Calculated properties

Formula & Case & Method & Remark & E$_a$ relative to separately adsorbed reactants [eV] \\
\hline
reaction Mo(C6H6)* + O* → Mo(cyclo[CCHCHCHCHCH])* + OH* on Mo(111) & - & optB88-vdW//rev-vdW-DF2 & the same calculation in rev-vdW-DF2 missed its lab check & 1.42 \\
surface reaction AlF(ads) + H(ads) → Al(ads) + HF(ads) on Al-terminated Al$_3$Ti(110) & - & RPBE//rev-vdW-DF2 & a lower path, on which other bonds change too, may exist & 2.01 \\
surface reaction Zn(C$_2$H$_5$)$_2$(ads) + IrF$_6$(ads) → Zn(C$_2$H$_5$)$_2$F(ads) + IrF$_5$(ads) on Ir(111) & - & r2SCAN+rVV10//rev-vdW-DF2 & the same calculation in rev-vdW-DF2 missed its lab check; the path may rise further; only an estimate, as no saddle converged; a reactant or product has no intact minimum & 0.45 \\
reaction of adsorbed cyclo[C(CH$_2$CH$_3$)(O)CHCCHCH] with adsorbed O to adsorbed cyclo[C(CH$_2$CH$_3$)(O)CCCHCH] and OH on Rh(211) & - & r2SCAN+rVV10//rev-vdW-DF2 & the same calculation in rev-vdW-DF2 missed its lab check; the slab's lower magnetic state isn't used & 1.04 \\
Langmuir–Hinshelwood step acac(ad) + O(ad) → CH$_3$C(O)CHC(CH$_2$)O(ad) + OH(ad) on Ru(10$\bar{1}$5) & acac: acetylacetonate & optB88-vdW//rev-vdW-DF2 & the same calculation in rev-vdW-DF2 missed its lab check & 1.40 \\
reaction of adsorbed TaNI$_2$ with adsorbed H to form adsorbed TaNI and HI on the N-terminated (10$\bar{1}$1) surface of ε-TaN & - & optB88-vdW//rev-vdW-DF2 & the same calculation in rev-vdW-DF2 missed its lab check; only an estimate, as no saddle converged & 2.54 \\
Langmuir–Hinshelwood step NH(a) + O(a) → OH(a) + N(a) on the Ni-terminated (100) face of delta-phase Ni$_2$Si (cell edges ordered b < a < c) & - & optB88-vdW//rev-vdW-DF2 & the same calculation in rev-vdW-DF2 missed its lab check & 0.78 \\
reaction TiBr4* + SiCl3* → TiBr3* + SiBrCl3* on Si/Ti-terminated C54-TiSi2(131) (axes a < b < c) & - & optB88-vdW//rev-vdW-DF2 & the same calculation in rev-vdW-DF2 missed its lab check; close to its periodic image, so may depend on the cell's size; further bonds break past the saddle; the top lies below the separated reactants or products & 1.31 \\
reaction Ni(Cp)* + H* → Ni* + CpH* on Al/Ni-terminated NiAl(110) & - & rev-vdW-DF2 & this method missed its lab check; the saddle is only one stage's, and another may be higher; DFT didn't follow the whole path & 2.56 \\
surface step CHCHC(CHC)CHCH* + O* → CHCHC(CHC)CHC* + OH* on the (0001) face of cobalt & - & r2SCAN+rVV10//rev-vdW-DF2 & the same calculation in rev-vdW-DF2 missed its lab check; its magnetic state may differ from rev-vdW-DF2's & 1.30 \\